Calculated properties

We ran r2SCAN+rVV10 on Sc11Te16 (C2/m) and found that its modulus of elasticity in shear is 26 GPa and its modulus of elasticity in tension is 63 GPa.
We ran r2SCAN+rVV10 on In2GaTe3 (P-3m1) and found that its modulus of elasticity in shear is 14 GPa and its modulus of elasticity in tension is 36 GPa.
When La2Pa (I4/mmm) is calculated with r2SCAN+rVV10, the modulus of elasticity in shear is 25 GPa and the modulus of elasticity in tension is 61 GPa.
When Li2H4TeO6 (C2/c) is calculated with r2SCAN+rVV10, the modulus of elasticity in shear is 37 GPa and the modulus of elasticity in tension is 90 GPa.